Computed values

Formula & Space group & System & Method & Remark & Activation energy for Al-vacancy-mediated diffusion at equilibrium under Pt-rich conditions, referenced to the most stable site [eV] & Q (V_Al mechanism, equilibrium, Al-rich, from the most stable site) [eV] \\
\hline
PtAl$_2$ & Fm-3m & W dissolved, chemical-potential range limited by precipitation of the pure elements or by vacancies forming spontaneously, without other compounds as competing phases & DFT (r2SCAN) & this method missed its lab check & 2.69 & 4.49 \\